Simulation summary

When a sheet of W2SeTe3 (C2/m) (2 layers) is calculated with HSE06@PBE, the ionization energy is 4.65 eV.